Calculated properties

| compound | symmetry | theory | remark | enthalpy of formation [eV atom⁻¹] |
|---|---|---|---|---|
| Sb$_{4}$S$_{3}$Se$_{3}$ | P2$_{1}$/m | r2SCAN+D4 | doubtful: it includes the strain energy of another functional's geometry | -0.33 |
| In$_{3}$Sb$_{3}$SeS$_{8}$ | Cm | MACE-MPA-0+D3(BJ) (machine-learned potential) | - | -0.51 |
| SnSeS | Imma | LDA | doubtful: it includes the strain energy of another functional's geometry | -0.38 |
| FeCoPt2 | Pmmm | GGA-PBEsol | - | -0.14 |